First-principles data

We ran HSE06@PBE on orthorhombic ordered Ga0.2Al0.8Sb (space group Imm2, #44) (under biaxial strain of -2.25% in the (010) plane, other dimensions fixed) and found that its calculated smallest direct gap is 1.603 eV. In the lab, Ga0.2Al0.8Sb (alloy, F-43m) shows a band gap of 1.49 eV (300 K, cast ingot, p-type 8.6e17 to 2.8e18 cm-3, optical).

When orthorhombic Ga2 La1 Ni1 (space group Cmmm, #65) ((001) biaxial strain, ε = +1.5%) is calculated with DFT-LDA, the volume is 18.9 Å³ per atom.

We ran rigid-ion Morse (force field) on monoclinic ordered Mg0.25Zn0.75O (space group Cm, #8) and found that its volume is 11.7 Å³ per atom.

We ran Stillinger-Weber (force field) on rhombohedral Cd1 Se1 Te1 Zn1 (space group R3m, #160) ((10-10) biaxial strain, ε = +1.2%) (remark: without LO-TO splitting) and found that its highest zone-center phonon frequency is 300 cm⁻¹.

When tetragonal Ba1 F1 Sb1 Zn1 (space group P4/nmm, #129) is calculated with PET-MAD-S 1.6+D3(BJ) (machine-learned potential), the elastic constant C44 is 30.44 GPa, the Poisson's ratio (Hill average) is 0.267, the longitudinal speed of sound in a polycrystal is 3.669 km/s, the transverse speed of sound in a polycrystal is 2.070 km/s and the elastic Debye temperature is 239.0 K.

When AuInAsBr (space group P3m1) is calculated with PBE+D3(BJ), the volume is 30.2 Å³ per atom.

We ran r2SCAN meta-GGA on rhombohedral Ba2 La1 O6 Ta1 (space group R-3, #148) (remark: doubtful: the cell is unstable against strain in DFT) and found that its elastic constant C11 is 165.8 GPa, its elastic constant C12 is 154.7 GPa, its elastic constant C13 is 92.64 GPa, its elastic constant C33 is 179.8 GPa and its elastic constant C44 is -2.50 GPa.

When tetragonal Co4 Fe1 Pt3 (space group I4/mmm, #139) ((001) biaxial strain, ε = +1%) is calculated with PET-OMat-S (machine-learned potential), the energy relative to the unstrained cell is 2.153 meV/atom and the mean in-plane stress, positive in tension is 2.601 GPa.